Simulation summary

Calculations on a Hf_Si center in Hf2Si [I4/mcm] with r²SCAN + dilute-defect thermodynamics with r²SCAN vibrations (remark: not checked against measurements) yield a log10 of the equilibrium concentration per lattice site at 400 °C (stoichiometric crystal) of -26.9, a log10 of the equilibrium concentration per lattice site at 400 °C (0.2 at.% excess Hf) of -2.8 and a log10 of the equilibrium concentration per lattice site at 400 °C (0.2 at.% excess Si) of -43.6.